Computed values

HSEsol run on BaAlIn3 (I4mm) finished: mean density of states in a window of roughly ±0.2 eV centred on EF = 0.211 states/eV per atom
optPBE-vdW run on Cu₂Ni (I4/mmm), -2.4% uniaxial strain along [110], other dimensions held finished: mean density of states in a window of roughly ±0.2 eV centred on EF = 0.656 states/eV per atom, mean magnitude of the group velocity on the Fermi surface = 4.553 10⁵ m/s, E_strain = 4.347 meV/atom, applied uniaxial stress (σ > 0 for tension) = -4.853 GPa
r2SCAN run on C2Si3 (C2/m) finished: mean density of states in a window of roughly ±0.2 eV centred on EF = 0.114 states/eV per atom
r2SCAN run on EuMg₂As₂ (P-3m1), -0.5% biaxial strain in the (0001) plane finished: mean density of states in a window of roughly ±0.2 eV centred on EF = 0.778 states/eV per atom, spin polarization near the Fermi level = 99.91 %, largest single-site spin moment (m_max) = 6.911 μB, E_strain = 0.493 meV/atom, mean in-plane stress σ∥ (positive = tensile) = -0.644 GPa
PBEsol run on MoP2 (C2/m), +1.5% biaxial strain in the (001) plane finished: mean density of states in a window of roughly ±0.2 eV centred on EF = 0.257 states/eV per atom, E_strain = 7.398 meV/atom, mean in-plane stress σ∥ (positive = tensile) = 5.267 GPa
r2SCAN+D3(BJ) run on Zn₂Sr (P4/nmm), on the lattice of SrAl2 finished: mean density of states in a window of roughly ±0.2 eV centred on EF = 0.643 states/eV per atom
r2SCAN+rVV10 run on ZnPt₂Ba₂ (R-3m), on the lattice of Ba2Rh2Zn finished: mean density of states in a window of roughly ±0.2 eV centred on EF = 0.505 states/eV per atom
HSE06 run on In₄AsSb₃ (R3m), on the lattice of In4PSb3 finished: mean density of states in a window of roughly ±0.2 eV centred on EF = 0.023 states/eV per atom
MS-PBEl run on Y₄C₂SbAs (P-6m2) finished: mean density of states in a window of roughly ±0.2 eV centred on EF = 0.283 states/eV per atom
r2SCAN run on Sc₆SiGeC₂ (Fm-3m), +1.6% biaxial strain in the (001) plane, other dimensions held finished: mean density of states in a window of roughly ±0.2 eV centred on EF = 0.471 states/eV per atom, E_strain = 8.042 meV/atom, mean in-plane stress σ∥ (positive = tensile) = 4.424 GPa
LDA run on Co₂HfSi₂ (I4/mmm) finished: mean density of states in a window of roughly ±0.2 eV centred on EF = 0.525 states/eV per atom
HSE06 run on Al₃NiIr₂Ti₃ (P-62m), +1.5% biaxial strain in the (0001) plane finished: mean density of states in a window of roughly ±0.2 eV centred on EF = 0.123 states/eV per atom, E_strain = 7.871 meV/atom, mean in-plane stress σ∥ (positive = tensile) = 5.538 GPa
r2SCAN run on MgAu2Al (Cm) finished: mean density of states in a window of roughly ±0.2 eV centred on EF = 0.216 states/eV per atom, mean magnitude of the group velocity on the Fermi surface = 11.07 10⁵ m/s, directionally averaged bare plasma frequency = 6.781 eV, directionally averaged resistivity–mean free path product = 13.03 10⁻¹⁶ Ω m²
TM run on Ti4N (Pm-3m) finished: mean density of states in a window of roughly ±0.2 eV centred on EF = 0.982 states/eV per atom
HISS run on CoSnO2 (P63/mmc), on the lattice of CrSnO2 finished: mean density of states in a window of roughly ±0.2 eV centred on EF = 0.084 states/eV per atom
WC run on Sn₃Al₂Ba (P6/mmm) (remark: doubtful) finished: mean density of states in a window of roughly ±0.2 eV centred on EF = 0.526 states/eV per atom